Crystal, System, Functional, Remark, net Mo deposition per ALD cycle at 300 °C [atoms/nm²]
Mo(η3-C3H5)Cp(CO)2/purge/H₂O₂/purge sequence for thermal ALD of Mo on Mo(110), "doses: 10 Pa for 2 s then 100 Pa for 10 s, with 5 s purges", a mean-field microkinetic model on optB88-vdW//rev-vdW-DF2 (worse than guessing on published processes), "this model missed its lab check; the precursor already loosens a ligand as it lands; the model has no sink for the precursor's carbon, so any that stays limits growth; saturation is unsure, as dense layers rebuild the surface; self-limited growth, with solid MoO2 favoured", 1.3